{"compound": "Ta2VN3 (tantalum vanadium nitride)", "space_group": "P-6, #174", "system": "(0001)-plane biaxial strain: -2.25%, cell clamped out of plane", "method": "PBEsol", "remark": "doubtful", "mean density of states in a window of roughly ±0.2 eV centred on EF [states/eV per atom]": 0.174}
{"compound": "S1 Se1 Ti1", "system": "ultrathin sheet, uniaxial strain εyy = +2.4%, y in-plane and ⊥ shortest lattice vector", "method": "PBEsol", "remark": "doubtful", "mean density of states in a window of roughly ±0.2 eV centred on EF [states/eV per atom]": 0.195}
{"compound": "Ni-Ga-Sn compound Ni6GaSn", "space_group": "P-6m2, #187", "method": "LDA", "remark": "doubtful", "mean density of states in a window of roughly ±0.2 eV centred on EF [states/eV per atom]": 0.731}
{"compound": "C1 N1 Zr2", "space_group": "R-3m, #166", "system": "biaxial ε∥ = +1.5%, (0001) plane", "method": "PBE", "mean density of states in a window of roughly ±0.2 eV centred on EF [states/eV per atom]": 0.260, "average band velocity magnitude at EF [10⁵ m/s]": 7.930, "energy relative to the unstrained structure [meV/atom]": 8.463, "mean in-plane stress (negative in compression) [GPa]": 7.145}
{"compound": "In1 P1 S2", "space_group": "P-6m2, #187", "method": "PBE", "mean density of states in a window of roughly ±0.2 eV centred on EF [states/eV per atom]": 0.379, "average band velocity magnitude at EF [10⁵ m/s]": 5.444}
{"compound": "Rh-Al compound RhAl4", "space_group": "I4/m, #87", "system": "lattice fixed to that of CoAl4", "method": "revPBE", "mean density of states in a window of roughly ±0.2 eV centred on EF [states/eV per atom]": 0.322}
{"compound": "Nb-W-Mo compound NbW2Mo2", "space_group": "Fmm2, #42", "system": "biaxial ε∥ = -0.75%, (001) plane", "method": "PBE", "mean density of states in a window of roughly ±0.2 eV centred on EF [states/eV per atom]": 0.485, "energy relative to the unstrained structure [meV/atom]": 2.493, "mean in-plane stress (negative in compression) [GPa]": -3.272}
{"compound": "δ-TiN", "observed": "shear modulus 192 GPa (cubic), Young's modulus 440 GPa, C11 631 GPa (cubic), C12 165 GPa (cubic)", "method": "PBEsol", "mean density of states in a window of roughly ±0.2 eV centred on EF [states/eV per atom]": 0.400, "average band velocity magnitude at EF [10⁵ m/s]": 7.373, "G_VRH [GPa]": 200.7, "Hill Young's modulus EH [GPa]": 492.3, "elastic stiffness coefficient c11 [GPa]": 638.4, "elastic stiffness coefficient c12 [GPa]": 130.9}